We ran LDA on trigonal InGa₃Te₄ in No. 156 and found that its mean atomic volume is 31 Å³/atom.
When tetragonal Mn₂AuZn in No. 123 (+1.5% uniaxial strain along [110]) is calculated with PBE (remark: not the ground state), the net spin moment is 1.9 μB/atom.
Experimentally, unstrained H4NF (solid, P63mc) has a refractive index of 1.315 (at 589 nm, hexagonal). We ran LDA on H₄NF Ih (+0.5% biaxial strain in the (0001) plane) and found that its wavenumber of the lowest-lying optical phonon at the Brillouin zone centre (negative if imaginary) is 58.20 cm-1, its mean clamped-ion dielectric constant is 1.841, its static refractive index n(0) averaged over directions is 1.357 and its ne − no is 0.001.
We ran PET-OMat-S (machine-learned potential) on tetragonal ZrTaSi₂ in No. 123 (remark: without LO-TO splitting) and found that its highest phonon wavenumber at q = 0 (without LO–TO splitting) is 405 cm-1.
We ran LDA on NbMoTiVSi4 in Pmm2 (+2.4% biaxial strain in the (010) plane, other dimensions held) and found that its density of states within about 0.2 eV of the Fermi energy is 0.578 states/eV per atom, its energy relative to the unstrained structure is 17.34 meV per atom and its mean in-plane normal stress in the tension-positive convention is 7.617 GPa.
When MnI3O9 in P21 is calculated with PBE+U, the calculated lowest unoccupied minus highest occupied band energy on the Brillouin-zone sampling grid (can exceed the band gap, 0 if smaller than 0.1 eV) is 1.23 eV.
We ran PBE on orthorhombic ZrTa₃Si₄ in No. 25 and found that its formation energy from the elements is -0.3 eV atom⁻¹.
We ran GFN1-xTB (tight binding) on monoclinic Al₄P₂AsSb in No. 8 and found that its wavenumber of the lowest-lying optical phonon at the Brillouin zone centre (negative if imaginary) is 13.24 cm-1.
We ran PBEsol on tetragonal SrPbZr₂O₆ in No. 123 (remark: doubtful) and found that its hole eff. mass (directional harmonic avg.) is 1.481 m_0.
When Mn2SeSO8 in Amm2 is calculated with LDA, the net spin moment is 0.8 μB/atom.
We ran PBE on HfGa2 in P6/mmm (remark: doubtful) and found that its ⟨dNN⟩ is 2.637 angstrom, its lattice parameter along the a axis is 4.276 angstrom, its lattice parameter c is 3.311 angstrom and its mean distance between the gallium site and the 3 closest atoms is 2.469 angstrom.
When monoclinic Ni₂PtPd in No. 12 is calculated with PBEsol, the net spin moment is 0.5 μB/atom.
When tetragonal HfCo₂Si in No. 123 (-0.5% uniaxial strain along [110]) is calculated with PBEsol, the mean transverse strain ε_trans is 0.163 %.
When unstrained Cu2S (phase not stated) is measured, the band gap is 1.16 eV. When tetragonal Cu₂S (+1% uniaxial strain along [110], other dimensions held) is calculated with LDA, the calculated band gap is 0.7 eV.
We ran r2SCAN+D3(BJ) on double perovskite Ca₂TiSiO₆ (+1.5% biaxial strain in the (001) plane) and found that its energy relative to the unstrained structure is 5.887 meV per atom and its mean in-plane normal stress in the tension-positive convention is 6.068 GPa.
When rhombohedral Cd₅S₄Se in No. 160 (-0.8% biaxial strain in the (10-10) plane) is calculated with SevenNet-l3i5 (machine-learned potential), the energy relative to the unstrained structure is 0.743 meV per atom and the mean in-plane normal stress in the tension-positive convention is -0.553 GPa.